Simulation summary

Crystal & Case & Method & Remark & Result \\
\hline
amorphous phase of In-Ga-Zn-O with 2:1:2 cation stoichiometry & In atom (bonded to 5 O; to 6 O without the defect; 2.16 Å from the defect) at an O vacancy (charge 0; the missing O was bonded to 2 In and 2 Zn; nearest metals In at 2.0 Å, In at 2.2 Å, Zn at 2.6 Å, Zn at 3.1 Å and In at 3.7 Å) & HSE06 on r²SCAN geometries & such values missed their lab check, which had only other elements; a learned potential made the glass; it may ionize in a larger cell & indium-115 quadrupolar coupling C_Q 173 MHz \\
amorphous InGaZnO4 (cooled at 270 K/ps) & In atom (bonded to 5 O at 2.05 to 2.39 Å), defect-free, quenched sample 2 & HSE06 on r²SCAN geometries & such values missed their lab check, which had only other elements; a learned potential made the glass & indium-115 quadrupolar coupling C_Q -270 MHz \\
In$_{2}$O$_{3}$ in the amorphous phase & In atom (bonded to 5 O; 3.99 Å from the defect) at an O vacancy holding one H (charge +1; as H on metal; the missing O was bonded to 3 In; nearest metals In at 1.9 Å, In at 2.0 Å, In at 2.9 Å, In at 3.6 Å and In at 3.7 Å) & r²SCAN & such values missed their lab check, which had only other elements; a learned potential made the glass & indium-115 quadrupolar coupling C_Q 233 MHz; EFG asymmetry parameter η 0.87 \\
amorphous In-Zn oxide (In:Zn = 1:1) & In atom (bonded to 5 O; 3.14 Å from the defect) at an O vacancy holding one H (charge +1; as H on metal; the missing O was bonded to 2 In and 1 Zn; nearest metals In at 2.0 Å, Zn at 2.1 Å, In at 2.2 Å, In at 3.1 Å and Zn at 3.7 Å) & r²SCAN & such values missed their lab check, which had only other elements; a learned potential made the glass & indium-115 quadrupolar coupling C_Q -236 MHz; EFG asymmetry parameter η 0.59 \\
amorphous phase of In-Ga-Zn-O with 4:1:1 cation stoichiometry & In atom (bonded to 5 O; 3.55 Å from the defect) at interstitial H (charge -1; as a hydroxyl; nearest metals Zn at 2.5 Å, In at 2.8 Å, In at 2.8 Å, Ga at 3.0 Å and Ga at 3.1 Å) & LAK on r²SCAN geometries & such values missed their lab check, which had only other elements; a learned potential made the glass; it may ionize in a larger cell; metals trap two of the electrons, and in HSE06 such forms are almost never as stable as charge +1 & indium-115 quadrupolar coupling C_Q -231 MHz \\
amorphous phase of In-Ga-Zn-O with 3:2:1 cation stoichiometry & In atom (with a share of the trapped electrons; neighbours O at 2.10, 2.25, 2.27 and 2.29 Å; nearest metal Ga at 2.88 Å; 1.88 Å from the defect) at an O vacancy (charge 0; the missing O was bonded to 2 In and 2 Ga; nearest metals In at 1.9 Å, Ga at 2.2 Å, In at 2.3 Å, Ga at 2.4 Å and In at 2.9 Å) & r²SCAN & such values missed their lab check, which had only other elements; a learned potential made the glass & indium-115 quadrupolar coupling C_Q -310 MHz; EFG asymmetry parameter η 0.78 \\
amorphous phase of In-Ga-Zn-O with 3:1:2 cation stoichiometry & In atom (bonded to 5 O; 3.85 Å from the defect) at an O vacancy (charge +2; the missing O was bonded to 3 In and 1 Zn; nearest metals In at 2.4 Å, In at 2.5 Å, In at 2.6 Å, Zn at 2.8 Å and In at 3.5 Å) & HSE06 on r²SCAN geometries & such values missed their lab check, which had only other elements; a learned potential made the glass & indium-115 quadrupolar coupling C_Q 365 MHz \\
amorphous phase of In-Ga-Zn-O with 10:1:1 cation stoichiometry & In atom (bonded to 6 O at 2.12 to 2.33 Å), quenched, defect-free, sample ID 3 & r²SCAN & such values missed their lab check, which had only other elements; a learned potential made the glass & indium-115 quadrupolar coupling C_Q 158 MHz; EFG asymmetry parameter η 0.58 \\
amorphous phase of In-Ga-Zn-O with 2:1:1 cation stoichiometry & In atom (bonded to 6 O; 3.97 Å from the defect) at an O vacancy (charge +2; the missing O was bonded to 2 Ga and 1 Zn; nearest metals Zn at 2.0 Å, Ga at 2.2 Å, Ga at 2.3 Å, Ga at 2.5 Å and Ga at 3.3 Å) & LAK on r²SCAN geometries & such values missed their lab check, which had only other elements; a learned potential made the glass & indium-115 quadrupolar coupling C_Q 202 MHz \\
amorphous In-Ga-O with In:Ga = 3:1 & In atom (bonded to 5 O; 3.02 Å from the defect) at an O vacancy holding two H (charge 0; as two H on metals; the missing O was bonded to 1 In and 2 Ga; nearest metals Ga at 1.9 Å, Ga at 2.0 Å, In at 2.3 Å, In at 3.2 Å and Ga at 3.2 Å) & HSE06 on r²SCAN geometries & such values missed their lab check, which had only other elements; a learned potential made the glass; the sign means little, as η is near 1 & indium-115 quadrupolar coupling C_Q 199 MHz \\
amorphous In-Ga-Zn oxide (In:Ga:Zn = 2:1:3) & In atom (bonded to 6 O; 3.32 Å from the defect) at an O vacancy (charge 0; the missing O was bonded to 2 In and 1 Zn; nearest metals Zn at 1.7 Å, In at 1.9 Å, In at 2.1 Å, In at 3.3 Å and Zn at 3.5 Å) & r²SCAN & such values missed their lab check, which had only other elements; a learned potential made the glass; it may ionize in a larger cell & indium-115 quadrupolar coupling C_Q -159 MHz; EFG asymmetry parameter η 0.64 \\
amorphous phase of In-Ga-Zn-O with 5:1:3 cation stoichiometry & In atom (bonded to 5 O at 2.09 to 2.19 Å), quenched, defect-free, sample ID 3 & r²SCAN & such values missed their lab check, which had only other elements; a learned potential made the glass; the sign means little, as η is near 1 & indium-115 quadrupolar coupling C_Q 233 MHz; EFG asymmetry parameter η 0.97 \\
amorphous In-Zn-O with In:Zn = 1:2 & In atom (bonded to 5 O at 2.03 to 2.35 Å), quenched, defect-free, sample ID 2 & r²SCAN & such values missed their lab check, which had only other elements; a learned potential made the glass & indium-115 quadrupolar coupling C_Q 259 MHz; EFG asymmetry parameter η 0.47 \\
amorphous In-Ga-O with In:Ga = 1:1 & In atom (bonded to 5 O; 3.77 Å from the defect) at an O vacancy holding one H (charge +1; as H on metal; the missing O was bonded to 4 In; nearest metals In at 2.2 Å, In at 2.3 Å, In at 2.4 Å, In at 2.5 Å and In at 3.7 Å) & r²SCAN & such values missed their lab check, which had only other elements; a learned potential made the glass & indium-115 quadrupolar coupling C_Q -162 MHz; EFG asymmetry parameter η 0.81 \\
amorphous phase of In-Ga-Zn-O with 1:1:2 cation stoichiometry & In atom (bonded to 6 O; 3.74 Å from the defect) at an O vacancy holding two H (charge 0; as two H on metals; the missing O was bonded to 1 In, 1 Ga and 2 Zn; nearest metals In at 1.9 Å, Zn at 2.4 Å, Zn at 2.4 Å, Ga at 2.7 Å and Zn at 3.4 Å) & r²SCAN & such values missed their lab check, which had only other elements; a learned potential made the glass; includes a lasting rearrangement of the glass & indium-115 quadrupolar coupling C_Q 206 MHz; EFG asymmetry parameter η 0.36 \\